First-principles data

Formula	Space group	Method	Result
cubic MnCoRhAl	#216	r2SCAN	mean atoms-in-molecules (AIM) basin volume for Mn 10.4 Å3; mean atoms-in-molecules (AIM) basin volume for Co 14.2 Å3; mean atoms-in-molecules (AIM) basin volume for Rh 21.0 Å3; mean atoms-in-molecules (AIM) basin volume for Al 6.0 Å3
hexagonal La3MnGaSe7	#173	r2SCAN+rVV10	mean atoms-in-molecules (AIM) basin volume for La 21.6 Å3; mean atoms-in-molecules (AIM) basin volume for Mn 12.0 Å3; mean atoms-in-molecules (AIM) basin volume for Ga 13.4 Å3; mean atoms-in-molecules (AIM) basin volume for Se 31.0 Å3
trigonal Cs3BiSb2O6	#164	r2SCAN	mean atoms-in-molecules (AIM) basin volume for Cs 34.4 Å3; mean atoms-in-molecules (AIM) basin volume for Bi 17.6 Å3; mean atoms-in-molecules (AIM) basin volume for Sb 28.4 Å3; mean atoms-in-molecules (AIM) basin volume for O 16.4 Å3
RbAcNb2O7	P4/mmm	r2SCAN	mean atoms-in-molecules (AIM) basin volume for Rb 28.1 Å3; mean atoms-in-molecules (AIM) basin volume for Ac 19.4 Å3; mean atoms-in-molecules (AIM) basin volume for Nb 9.4 Å3; mean atoms-in-molecules (AIM) basin volume for O 15.1 Å3
orthorhombic Sc6Ni2Cu	#71	r2SCAN	mean atoms-in-molecules (AIM) basin volume for Sc 15.1 Å3; mean atoms-in-molecules (AIM) basin volume for Ni 24.7 Å3; mean atoms-in-molecules (AIM) basin volume for Cu 32.1 Å3
rhombohedral NdSI	#166	r2SCAN+rVV10	mean atoms-in-molecules (AIM) basin volume for Nd 19.9 Å3; mean atoms-in-molecules (AIM) basin volume for S 29.6 Å3; mean atoms-in-molecules (AIM) basin volume for I 51.1 Å3
InTa4S8	P63/mmc	r2SCAN	mean atoms-in-molecules (AIM) basin volume for In 32.3 Å3; mean atoms-in-molecules (AIM) basin volume for Ta 12.8 Å3; mean atoms-in-molecules (AIM) basin volume for S 25.2 Å3
CaCo2Ga3	Cmcm	r2SCAN	mean atoms-in-molecules (AIM) basin volume for Ca 14.5 Å3; mean atoms-in-molecules (AIM) basin volume for Co 14.9 Å3; mean atoms-in-molecules (AIM) basin volume for Ga 18.0 Å3
cubic MoMnRhGe	#216	r2SCAN	mean atoms-in-molecules (AIM) basin volume for Mo 15.1 Å3; mean atoms-in-molecules (AIM) basin volume for Mn 10.5 Å3; mean atoms-in-molecules (AIM) basin volume for Rh 16.6 Å3; mean atoms-in-molecules (AIM) basin volume for Ge 13.9 Å3
orthorhombic LaBi2Sb2	#63	r2SCAN+rVV10	mean atoms-in-molecules (AIM) basin volume for La 23.8 Å3; mean atoms-in-molecules (AIM) basin volume for Bi 33.1 Å3; mean atoms-in-molecules (AIM) basin volume for Sb 33.8 Å3
orthorhombic ZrCo2Sn2	#59	r2SCAN	mean atoms-in-molecules (AIM) basin volume for Zr 14.3 Å3; mean atoms-in-molecules (AIM) basin volume for Co 15.3 Å3; mean atoms-in-molecules (AIM) basin volume for Sn 21.7 Å3
tetragonal Cs2RbCr2Cl7	#139	r2SCAN+U+rVV10	mean atoms-in-molecules (AIM) basin volume for Cs 36.6 Å3; mean atoms-in-molecules (AIM) basin volume for Rb 26.3 Å3; mean atoms-in-molecules (AIM) basin volume for Cr 11.1 Å3; mean atoms-in-molecules (AIM) basin volume for Cl 29.3 Å3
tetragonal BaPd2In2	#129	r2SCAN	mean atoms-in-molecules (AIM) basin volume for Ba 26.9 Å3; mean atoms-in-molecules (AIM) basin volume for Pd 25.4 Å3; mean atoms-in-molecules (AIM) basin volume for In 23.1 Å3
MoFe14Ga	Cmmm	r2SCAN	mean atoms-in-molecules (AIM) basin volume for Mo 14.6 Å3; mean atoms-in-molecules (AIM) basin volume for Fe 11.8 Å3; mean atoms-in-molecules (AIM) basin volume for Ga 13.1 Å3
tetragonal Na3MoH8	#121	r2SCAN	mean atoms-in-molecules (AIM) basin volume for Na 9.7 Å3; mean atoms-in-molecules (AIM) basin volume for Mo 13.7 Å3; mean atoms-in-molecules (AIM) basin volume for H 10.2 Å3
triclinic Cu3Mn(SeO3)4	#2	r2SCAN+U	mean atoms-in-molecules (AIM) basin volume for Cu 9.8 Å3; mean atoms-in-molecules (AIM) basin volume for Mn 10.2 Å3; mean atoms-in-molecules (AIM) basin volume for Se 12.5 Å3; mean atoms-in-molecules (AIM) basin volume for O 12.3 Å3
triclinic C26H34N2O4	#2	r2SCAN+rVV10	mean atoms-in-molecules (AIM) basin volume for C 9.0 Å3; mean atoms-in-molecules (AIM) basin volume for H 6.3 Å3; mean atoms-in-molecules (AIM) basin volume for O 16.2 Å3; mean atoms-in-molecules (AIM) basin volume for N 10.5 Å3
monoclinic CaAgCl3	#12	r2SCAN+rVV10	mean atoms-in-molecules (AIM) basin volume for Ag 21.4 Å3; mean atoms-in-molecules (AIM) basin volume for Ca 13.1 Å3; mean atoms-in-molecules (AIM) basin volume for Cl 31.3 Å3
monoclinic Y6PtS5	#12	r2SCAN	mean atoms-in-molecules (AIM) basin volume for Y 15.1 Å3; mean atoms-in-molecules (AIM) basin volume for Pt 34.4 Å3; mean atoms-in-molecules (AIM) basin volume for S 27.4 Å3
monoclinic CuAu3ZnGa	#11	r2SCAN	mean atoms-in-molecules (AIM) basin volume for Cu 12.0 Å3; mean atoms-in-molecules (AIM) basin volume for Au 19.5 Å3; mean atoms-in-molecules (AIM) basin volume for Zn 11.6 Å3; mean atoms-in-molecules (AIM) basin volume for Ga 12.6 Å3
orthorhombic Sc3RhC4	#71	r2SCAN	mean atoms-in-molecules (AIM) basin volume for Sc 9.5 Å3; mean atoms-in-molecules (AIM) basin volume for Rh 16.1 Å3; mean atoms-in-molecules (AIM) basin volume for C 12.0 Å3
orthorhombic SrIrO3	#63	r2SCAN	mean atoms-in-molecules (AIM) basin volume for Sr 14.6 Å3; mean atoms-in-molecules (AIM) basin volume for Ir 12.6 Å3; mean atoms-in-molecules (AIM) basin volume for O 11.4 Å3
monoclinic MnVTe3	#11	r2SCAN+rVV10	mean atoms-in-molecules (AIM) basin volume for Mn 12.9 Å3; mean atoms-in-molecules (AIM) basin volume for V 12.1 Å3; mean atoms-in-molecules (AIM) basin volume for Te 33.8 Å3
orthorhombic AgZn3	#63	r2SCAN	mean atoms-in-molecules (AIM) basin volume for Ag 17.5 Å3; mean atoms-in-molecules (AIM) basin volume for Zn 14.0 Å3
monazite-type BiPO4	P21/c	r2SCAN	mean atoms-in-molecules (AIM) basin volume for Bi 16.4 Å3; mean atoms-in-molecules (AIM) basin volume for P 2.8 Å3; mean atoms-in-molecules (AIM) basin volume for O 13.8 Å3
monoclinic Mg3In7	#12	r2SCAN	mean atoms-in-molecules (AIM) basin volume for Mg 8.5 Å3; mean atoms-in-molecules (AIM) basin volume for In 30.6 Å3
orthorhombic Cs3Li2Br5	#44	r2SCAN+rVV10	mean atoms-in-molecules (AIM) basin volume for Cs 37.3 Å3; mean atoms-in-molecules (AIM) basin volume for Li 3.8 Å3; mean atoms-in-molecules (AIM) basin volume for Br 42.0 Å3
rhombohedral NaLi2NpBr6	#146	r2SCAN+U	mean atoms-in-molecules (AIM) basin volume for Na 9.9 Å3; mean atoms-in-molecules (AIM) basin volume for Li 4.1 Å3; mean atoms-in-molecules (AIM) basin volume for Np 22.6 Å3; mean atoms-in-molecules (AIM) basin volume for Br 40.6 Å3
monoclinic Mg2V4O9	#15	r2SCAN+U	mean atoms-in-molecules (AIM) basin volume for Mg 4.5 Å3; mean atoms-in-molecules (AIM) basin volume for V 7.4 Å3; mean atoms-in-molecules (AIM) basin volume for O 12.3 Å3
orthorhombic Ca3Pd4P4	#47	r2SCAN	mean atoms-in-molecules (AIM) basin volume for Ca 13.1 Å3; mean atoms-in-molecules (AIM) basin volume for Pd 20.1 Å3; mean atoms-in-molecules (AIM) basin volume for P 20.3 Å3
orthorhombic FeSn3	#64	r2SCAN	mean atoms-in-molecules (AIM) basin volume for Fe 14.1 Å3; mean atoms-in-molecules (AIM) basin volume for Sn 25.7 Å3
Mg6GaAl	Amm2	r2SCAN	mean atoms-in-molecules (AIM) basin volume for Mg 10.0 Å3; mean atoms-in-molecules (AIM) basin volume for Ga 39.9 Å3; mean atoms-in-molecules (AIM) basin volume for Al 44.5 Å3